Computed values

According to PET-MAD-S 1.6 (machine-learned potential), Sc4CdCu2Zn (space group R-3m) has a formation energy per atom of -0.3 eV/atom.